First-principles data

crystal, space group, system, theory, remark, result
diamond cubic silicon, "Fd-3m, #227", "N-O pair (N_Si–O_i), charge -1, C1 symmetry, local vibrational mode: the 3rd highest of 4", r²SCAN, -, "ν_harm 702 cm-1; ω_harm (64-site cell, 1 k-point) 690 cm-1; harmonic vibrational frequency with the defect's ¹⁴N replaced by ¹⁵N 684 cm-1"
β-Si3N4(0001) surface terminated with 6.0 NH2 and 6.0 NH per nm², -, "band of the N-H stretch of hydrogen-bonded NH bonded to two Si (mixed with the N-H stretch of weakly hydrogen-bonded NH bonded to two Si; one mode per cell) at the reacting site after the step Mo(CO)6 → Mo(CO)5* + CO, simulation cell of 1.5 nm²", r²SCAN+rVV10, such values missed their lab check in r2SCAN+rVV10; the product may have lower forms, ν̃_harm 3473 cm-1; ω_harm (D in place of H) 2539 cm-1
amorphous SiO2 with 4.1 OH per nm², -, "band of the O-C stretch of CH3 bonded to O (mixed with the antisymmetric Si-O stretch of O bonded to two Si; the lower in wavenumber of 2 such; one mode per cell) at the reacting site after the step O-H* + SiPh(OMe)3 → O-SiPh(OMe)2* + MeOH, 1.5 nm² cell", rev-vdW-DF2, "such values missed their lab check in r2SCAN+rVV10; one small patch, and a learned potential made the glass; the product may have lower forms", ν̃_harm 1030 cm-1
bare monoclinic HfO2(-111), -, "band of the rock of CH3 bonded to Si (mixed with the antisymmetric Si-C stretch of CH3 bonded to Si; the 3rd highest in wavenumber of 3 such; 3 modes per cell) at the reacting site after the step SiMe3(NMe2) → SiMe3* + NMe2*, 1.3 nm² cell", rev-vdW-DF2, such values missed their lab check in r2SCAN+rVV10; the product may have lower forms, intensity-weighted centroid of the harmonic frequencies 662 cm-1